DFT results

When YNb2Co9 (R-3m) is calculated with r2SCAN, the magnetic moment at the Y site is -0.22 μ_B and the magnetic moment at the Nb site is 0.05 μ_B.